When tetragonal Pt3CeSi (P4mm) is calculated with DFT (r2SCAN), the minimum Pt–Si interatomic distance is 2.30 angstrom and the minimum Ce–Pt interatomic distance is 2.99 angstrom. We ran DFT (r2SCAN) on orthorhombic In3Ni3Y2La (Amm2) and found that its minimum Ni–In interatomic distance is 2.65 angstrom, its minimum La–Ni interatomic distance is 2.93 angstrom and its minimum Y–Ni interatomic distance is 2.96 angstrom. We ran DFT (r2SCAN) on monoclinic Pt8Co2Fe (C2/m) and found that its minimum Co–Pt interatomic distance is 2.64 angstrom and its minimum Fe–Pt interatomic distance is 2.70 angstrom. When monoclinic Ta2Ba3Se8 (P2) is calculated with r2SCAN+rVV10, the minimum Ta–Se interatomic distance is 2.38 angstrom and the minimum Ba–Se interatomic distance is 3.24 angstrom. We ran r2SCAN+U on Ba2AlWO6 (I4/mmm) and found that its minimum W–O interatomic distance is 1.92 angstrom, its minimum Al–O interatomic distance is 1.96 angstrom and its minimum Ba–O interatomic distance is 2.80 angstrom. We ran r2SCAN+rVV10 on monoclinic AsO2 (Pc) and found that its minimum As–O interatomic distance is 1.64 angstrom. When Y3Pd2PtSn3 (P-62m) is calculated with DFT (r2SCAN), the minimum Pt–Sn interatomic distance is 2.79 angstrom, the minimum Pd–Sn interatomic distance is 2.82 angstrom and the minimum Y–Pt interatomic distance is 3.03 angstrom. When rhombohedral Sn2TeAt2 (R-3m) is calculated with r2SCAN+rVV10, the minimum Sn–Te interatomic distance is 3.17 angstrom and the minimum Sn–At interatomic distance is 3.26 angstrom. We ran DFT (r2SCAN) on CoRh3Ga2 (P4/mmm) and found that its minimum Rh–Ga interatomic distance is 2.55 angstrom and its minimum Co–Rh interatomic distance is 2.60 angstrom. We ran DFT (r2SCAN) on Ru2AlAs (P4/mmm) and found that its minimum Ru–Al interatomic distance is 2.60 angstrom and its minimum Ru–As interatomic distance is 2.60 angstrom. We ran r2SCAN+rVV10 on orthorhombic C12H12CoN10O2 (Aea2) and found that its minimum O–H interatomic distance is 0.97 angstrom, its minimum C–H interatomic distance is 1.08 angstrom, its smallest nitrogen–nitrogen separation d_min is 1.32 angstrom, its minimum C–N interatomic distance is 1.33 angstrom, its smallest carbon–carbon separation d_min is 1.38 angstrom and its minimum Co–O interatomic distance is 2.02 angstrom. When hcp Er is calculated with DFT (r2SCAN), the smallest erbium–erbium separation d_min is 3.51 angstrom. We ran DFT (r2SCAN) on AuIn3Sn (C2/m) and found that its minimum Au–In interatomic distance is 2.77 angstrom and its minimum Au–Sn interatomic distance is 2.80 angstrom. We ran DFT (r2SCAN) on trigonal YCaIO6 (P-31c) and found that its minimum I–O interatomic distance is 1.88 angstrom, its minimum Y–O interatomic distance is 2.27 angstrom and its minimum Ca–O interatomic distance is 2.41 angstrom. We ran r2SCAN+rVV10 on monoclinic NpKCl5 (C2/c) and found that its minimum Np–Cl interatomic distance is 2.54 angstrom and its minimum K–Cl interatomic distance is 3.11 angstrom. We ran r2SCAN+rVV10 on triclinic C13H10AgF3N4O3S (P-1) and found that its minimum C–H interatomic distance is 1.08 angstrom, its minimum C–N interatomic distance is 1.28 angstrom, its minimum C–F interatomic distance is 1.34 angstrom, its smallest carbon–carbon separation d_min is 1.38 angstrom, its minimum O–S interatomic distance is 1.45 angstrom and its minimum Ag–N interatomic distance is 2.13 angstrom. We ran DFT (r2SCAN) on HfNbGe (I4/mmm) and found that its smallest niobium–niobium separation d_min is 2.72 angstrom and its minimum Hf–Ge interatomic distance is 2.76 angstrom. When tetragonal PdSrSb (I41md) is calculated with r2SCAN+rVV10, the minimum Pd–Sb interatomic distance is 2.62 angstrom and the minimum Sr–Pd interatomic distance is 3.44 angstrom. When orthorhombic FeBr2Cl (Imm2) is calculated with r2SCAN+U+rVV10, the minimum Fe–Cl interatomic distance is 2.17 angstrom and the minimum Fe–Br interatomic distance is 2.52 angstrom. When hexagonal Ir3Ti2Zr3 (P63/mcm) is calculated with DFT (r2SCAN), the smallest titanium–titanium separation d_min is 2.64 angstrom and the minimum Zr–Ir interatomic distance is 2.74 angstrom. When Mn2ScO6 (P-31m) is calculated with r2SCAN+U, the minimum Mn–O interatomic distance is 1.88 angstrom and the minimum Sc–O interatomic distance is 2.12 angstrom. When tetragonal Al14W (P42/mnm) is calculated with DFT (r2SCAN), the smallest aluminum–aluminum separation d_min is 2.57 angstrom and the minimum W–Al interatomic distance is 2.66 angstrom. We ran r2SCAN+rVV10 on rhombohedral PuCe3Rb4Se8 (R-3m) and found that its minimum Pu–Se interatomic distance is 2.96 angstrom, its minimum Ce–Se interatomic distance is 2.99 angstrom and its minimum Rb–Se interatomic distance is 3.44 angstrom. When rhombohedral HgPbO3 (R-3) is calculated with DFT (r2SCAN), the minimum Pb–O interatomic distance is 2.16 angstrom and the minimum Hg–O interatomic distance is 2.26 angstrom.